DFT results

Task: estimate the r2SCAN+rVV10 result for the Ag2CdSiTe4(1 0 2) surface (I-42m, #121).
Answer: semilocal ionisation energy 5.13 eV and semilocal electron affinity 4.35 eV

Q: What does r2SCAN+rVV10 give for the TlBiO3(1 1 0) surface (Pna21, #33)?
A: The semilocal ionisation energy is 5.69 eV and the semilocal electron affinity is 4.02 eV.

Q: What does r2SCAN+rVV10 give for the (010) surface of SrSnS3 (Pnma)?
A: The semilocal ionisation energy is 6.06 eV and the semilocal electron affinity is 4.98 eV.

Task: estimate the r2SCAN+rVV10 result for the (010) surface of Al5As3S3 (Cm).
Answer: semilocal ionisation energy 6.03 eV and semilocal electron affinity 4.04 eV